GGA-PBEsol run on GaAlN₂ in Cm, no. 8, +0.75% uniaxial strain parallel to [100] finished: strain energy per atom = 0.542 meV per atom, σ_uniaxial (tensile > 0) = 2.122 GPa
Stillinger-Weber (force field) run on Zn₂STe in P3m1, no. 156, biaxial ε∥ = +1.2%, (112̄0) plane finished: strain energy per atom = 3.095 meV per atom, average in-plane stress (tensile positive) = 1.661 GPa
r²SCAN run on alpha-quartz germanium dioxide, biaxial ε∥ = -1.5%, (0001) plane finished: strain energy per atom = 1.464 meV per atom, average in-plane stress (tensile positive) = -1.178 GPa
GGA-PBEsol run on Cs3Ag2Cl2Br3 in I4/mmm, +2% uniaxial strain along [110] finished: strain energy per atom = 1.421 meV per atom, σ_uniaxial (tensile > 0) = 0.623 GPa
PET-OMAD-S (machine-learned potential) run on Sn2O3 in P21/c, -2.25% biaxial strain in the (001) plane, other dimensions held finished: strain energy per atom = 11.06 meV per atom, average in-plane stress (tensile positive) = -5.990 GPa
r2SCAN+rVV10+SOC run on Mg₂Pb₂SnS₅ in R3m, no. 160, +1.2% uniaxial strain parallel to [0001] finished: strain energy per atom = 0.804 meV per atom, σ_uniaxial (tensile > 0) = 0.978 GPa
HSE12+SOC run on CsCl-type AuMg, biaxial ε∥ = +2.25%, (001) plane (remark: doubtful: the k-mesh, or the interpolation on it, may be too coarse) finished: strain energy per atom = 6.529 meV per atom, average in-plane stress (tensile positive) = 2.912 GPa
MACE-MPA-0 (machine-learned potential) run on ZnPt2In in Pmm2, +1% biaxial strain in the (010) plane finished: strain energy per atom = 1.760 meV per atom, average in-plane stress (tensile positive) = 1.638 GPa
r²SCAN run on TiIrZnAl in F4̄3m, no. 216, -1% uniaxial strain parallel to [111] finished: strain energy per atom = 1.472 meV per atom, σ_uniaxial (tensile > 0) = -3.168 GPa
SevenNet-l3i5 (machine-learned potential) run on Ge₂STe in Cm, no. 8, biaxial ε∥ = +1.5%, (100) plane (remark: doubtful: it relaxed to a cell whose proportions differ from the given one's by over 8%) finished: strain energy per atom = 2.254 meV per atom, average in-plane stress (tensile positive) = 0.970 GPa
DFT-LDA run on Na₂MgHgF₆ in R3, no. 146, -1% uniaxial strain parallel to [11̄00] finished: strain energy per atom = 0.232 meV per atom, σ_uniaxial (tensile > 0) = -0.588 GPa
SevenNet-0 (machine-learned potential) run on zincblende cadmium selenide in F4̄3m, no. 216, -3% uniaxial strain parallel to [111] finished: strain energy per atom = 3.942 meV per atom, σ_uniaxial (tensile > 0) = -1.355 GPa